Within transition-state theory on rev-vdW-DF2//r2SCAN+rVV10, the reaction O-Si(nPr)Cl2* + H2O → O-Si(nPr)Cl(OH)* + HCl (co-reactant's ligand exchange; following O-H* + Si(nPr)Cl3 → O-Si(nPr)Cl2* + HCl; the grafted Si is bonded to one O of the surface) on amorphous SiO2 with an areal OH density of 4.1 groups/nm² (1.45 nm² cell) (remark: r2SCAN+rVV10 missed its lab check on barriers; a lower path may exist; one patch of a glass that a learned potential made) is found to have a log k (base 10, s⁻¹) referenced to the adsorbed state, T = 300 °C of 4.7 and a log k (base 10, s⁻¹) referenced to the adsorbed state, T = 400 °C of 5.7. Within transition-state theory on r2SCAN+rVV10, the reaction H2S(g) → SH* + H* (dissociative adsorption) at the two atoms of one dimer (bare Ge and bare Ge) on otherwise hydrogen-covered germanium (001)-(2×1) surface (2.56 nm² cell) (remark: this method missed its lab check on barriers) is found to have a log k (base 10, s⁻¹) referenced to the adsorbed state, T = 300 °C of 10.9, a log k (base 10, s⁻¹) referenced to the adsorbed state, T = 400 °C of 11.1 and a log k (base 10, s⁻¹) referenced to the adsorbed state, T = 500 °C of 11.2. The reaction SiH2* → SiH* + H* (decomposition of an adsorbed fragment; the group's H moves to a surface Si atom that is two bonds from its site) bridging the two atoms of one dimer (Ge and Ge) on clean Si(001)-(2×1) apart from the reaction site (2.36 nm² cell) was studied in transition-state theory on HSE06-D3(BJ)//r2SCAN+rVV10 (remark: r2SCAN+rVV10 missed its lab check on barriers; the path was followed in a higher electronic state), where its log10(k/s⁻¹) at 400 °C equals 5.1, its log10(k/s⁻¹) at 600 °C equals 6.9, its log10(k/s⁻¹) at 800 °C equals 8.0 and its log10(k/s⁻¹) at 1000 °C equals 8.8. Within transition-state theory on r2SCAN+rVV10, the reaction H* + H* → H2(g) (recombinative desorption) at neighbouring atoms of two dimers in one row (Si-H and Si-H) on 2×1 H/Si(001) surface with one Sb atom dimerized with the first atom (no H on Sb, 2.36 nm² cell) (remark: this method missed its lab check on barriers) is found to have a log10(k/s⁻¹) at 400 °C of -3.2, a log10(k/s⁻¹) at 600 °C of 0.8, a log10(k/s⁻¹) at 800 °C of 3.3 and a log10(k/s⁻¹) at 1000 °C of 5.0.